* Pt (#225), He bound to a monovacancy, He next to 12 Pt: RPBE on rescaled r2SCAN geometries (remark: not checked against measurements; run without spin, though r2SCAN would give the crystal moments) E_b of interstitial He to the vacancy (no ZPE, E_b > 0 for attraction) 3.62 eV, trapping energy of interstitial helium at the vacancy (positive if trapping is favourable, including r2SCAN zero-point energy) 3.64 eV